Calculated properties

DFT (PBE) gives a freestanding sheet of Cd2PCl (+2.4% uniaxial strain in its plane, at right angles to a shortest lattice vector) (remark: doubtful) an E_vac − EF of 4.56 eV.
DFT (PBE) predicts that a freestanding sheet of ordered W0.5Mo0.5O3 (+3% biaxial strain in its plane) (remark: doubtful) has an E_vac − EF of 7.86 eV.
DFT (r2SCAN) predicts that a sheet of GaSbTe3 has an E_vac − EF of 4.99 eV.
DFT (PBE) predicts that a freestanding sheet of Nb3WS4Se4 (+1% uniaxial strain in its plane, at right angles to a shortest lattice vector) (remark: doubtful) has an E_vac − EF of 5.49 eV.
DFT (PBEsol) predicts that a sheet of TiS2 has an E_vac − EF of 5.75 eV.
DFT (PBEsol) predicts that a freestanding sheet of ZrMo2S6 has an E_vac − EF of 5.87 eV.
TPSS predicts that a sheet of C has an E_vac − EF of 4.14 eV.
DFT (PBEsol) predicts that a freestanding sheet of HfSnS2Te2 (+1.5% uniaxial strain in its plane, at right angles to a shortest lattice vector) (remark: doubtful) has an E_vac − EF of 5.43 eV.
DFT (r2SCAN) gives a freestanding sheet of TaSe2 an E_vac − EF of 5.53 eV.
SCAN gives a freestanding sheet of WHfTe4 (+1.5% biaxial strain in its plane) an E_vac − EF of 5.29 eV.
DFT (PBEsol) gives a sheet of Re2Se3Te (remark: doubtful) an E_vac − EF of 4.26 eV.
rSCAN gives a freestanding sheet of SnReS4 an E_vac − EF of 5.72 eV.
revPBE gives a freestanding sheet of TiSnS2Se2 (+4.5% biaxial strain in its plane) (remark: doubtful) an E_vac − EF of 5.97 eV.
DFT (PBE) gives a freestanding sheet of HfBiCl (+3% biaxial strain in its plane) (remark: doubtful) an E_vac − EF of 3.75 eV.
DFT (PBEsol) predicts that a freestanding sheet of TaS2 (+0.8% biaxial strain in its plane) has an E_vac − EF of 5.99 eV.
HSEsol gives a freestanding sheet of ordered SnTe0.5S0.5Se (-0.75% biaxial strain in its plane) (remark: doubtful) an E_vac − EF of 5.33 eV.
DFT (PBEsol) gives a sheet of VSe2 an E_vac − EF of 5.04 eV.
DFT (PBEsol) gives a sheet of HfNbSeSTe2 an E_vac − EF of 4.76 eV.
DFT (PBEsol) gives a freestanding sheet of ordered TiSe0.25S1.75 an E_vac − EF of 5.67 eV.
DFT (PBE) predicts that a sheet of TaO2 has an E_vac − EF of 5.10 eV.
DFT (PBE) gives a freestanding sheet of HfTaTe4 (+2% biaxial strain in its plane) an E_vac − EF of 4.51 eV.
DFT (r2SCAN) gives a freestanding sheet of FeTaSe4 (+3.6% uniaxial strain along a shortest lattice vector, other dimensions held) an E_vac − EF of 5.13 eV.
DFT-LDA predicts that a freestanding sheet of TaWS4 (+1.5% biaxial strain in its plane) has an E_vac − EF of 6.22 eV.
DFT (PBEsol) predicts that a freestanding sheet of TiPSe3 has an E_vac − EF of 4.12 eV.